crystal & symmetry & theory & result \\
\hline
DyIr2Si2 & I4/mmm & r²SCAN & a-axis resistivity at 300 K 26 μΩ·cm; resistivity ρ$_{c}$ at T = 300 K 12 μΩ·cm \\
In2BiTe & R-3m & r²SCAN & a-axis resistivity at 300 K 24 μΩ·cm; resistivity ρ$_{c}$ at T = 300 K 23 μΩ·cm \\
SrAg & Pnma & r²SCAN & a-axis resistivity at 300 K 19 μΩ·cm; 300 K resistivity in the b direction 15 μΩ·cm; resistivity ρ$_{c}$ at T = 300 K 27 μΩ·cm \\
hexagonal LaYZn₂Ge₂ & P6₃/mmc & r²SCAN & a-axis resistivity at 300 K 30 μΩ·cm; resistivity ρ$_{c}$ at T = 300 K 68 μΩ·cm \\
YCu$_{8}$In$_{3}$ & R3m & r²SCAN & a-axis resistivity at 300 K 14 μΩ·cm; resistivity ρ$_{c}$ at T = 300 K 18 μΩ·cm \\
MgPd5Zn2 & I4/mmm & r²SCAN & a-axis resistivity at 300 K 6.9 μΩ·cm; resistivity ρ$_{c}$ at T = 300 K 8.8 μΩ·cm \\
YRuSi & Pnma & r²SCAN & a-axis resistivity at 300 K 150 μΩ·cm; 300 K resistivity in the b direction 45 μΩ·cm; resistivity ρ$_{c}$ at T = 300 K 75 μΩ·cm \\
DyMgIn & P$\bar{6}$2m & r²SCAN & a-axis resistivity at 300 K 58 μΩ·cm; resistivity ρ$_{c}$ at T = 300 K 21 μΩ·cm \\
Y$_{2}$NiRu$_{3}$ & R$\bar{3}$m & r²SCAN & a-axis resistivity at 300 K 27 μΩ·cm; resistivity ρ$_{c}$ at T = 300 K 150 μΩ·cm \\
MgAg$_{4}$Al & Amm2 & r²SCAN & a-axis resistivity at 300 K 6.4 μΩ·cm; 300 K resistivity in the b direction 5.2 μΩ·cm; resistivity ρ$_{c}$ at T = 300 K 6.8 μΩ·cm \\
Zr4InSnC2 & P-6m2 & PBEsol + spin-orbit coupling & a-axis resistivity at 300 K 16 μΩ·cm; resistivity ρ$_{c}$ at T = 300 K 42 μΩ·cm \\
tetragonal Ir₂ZnB₂ & I4/mmm & PBEsol + spin-orbit coupling & a-axis resistivity at 300 K 10 μΩ·cm; resistivity ρ$_{c}$ at T = 300 K 97 μΩ·cm \\